Calculated properties

Compound & Space group & Case & Functional & Result \\
\hline
cubic Ti-Cu compound TiCu$_5$ & F$\bar{4}$3m & +0.5% uniaxial strain along [110] & HSE & cell volume per atom 12.9 Å³/atom \\
HfZr2CrC4 & P1 & Cm order & GGA-PBEsol & density of states within about 0.4 eV of the Fermi energy 0.384 states/eV per atom; degree of spin polarisation around E$_F$ 44.17 %; largest single-site spin moment (m$_{max}$) 1.502 μB; energy relative to the C2/m ordering 10.28 meV per atom \\